Calculated properties

* HgGa2Si6Se2 [No. 164], carriers: electrons: HSE06 min[E_CB2(k) − E_CB1(k)] near the conduction band edge (HSE06, no SOC, up to 5 eV) 0.06 eV